DFT results

HfTaC2 [Cm, monoclinic]; LDA; density of states N(E) averaged over approximately EF ± 0.4 eV 0.262 states/eV per atom
Ni2PbSn2O8 [R-3m, rhombohedral]; PBE+U; total magnetic moment per atom 0.00 Bohr magnetons per atom
ZrTi3O8 [C222, orthorhombic], +2.4% biaxial (100) strain at constant perpendicular cell length; PBEsol; average nearest-neighbor distance 1.968 angstrom; min. O–1NN distance 1.938 angstrom; d_max from O to its first coordination shell 2.128 angstrom
PtPdNi2Si4 [Pm]; PBE; density of states N(E) averaged over approximately EF ± 0.2 eV 0.275 states/eV per atom
Ge4SSeTe2 [Pm, monoclinic], -2% (001) biaxial strain; rev-vdW-DF2; average volume per atom 24.7 A^3/atom
Mo3Ag [P2/m, monoclinic], +3% uniaxial deformation along [100]; PET-MAD-S 1.6 (machine-learned potential); elastic strain energy 6.827 meV per atom; σ (uniaxial, tension positive) 4.392 GPa
SnCd3Zn4O8 [Cm]; PBEsol; CBM effective mass 0.75 m₀
Ta2Si4C5 [R-3m]; optB88-vdW (remark: doubtful: it includes the strain energy of another functional's geometry); ΔHf -0.06 eV/atom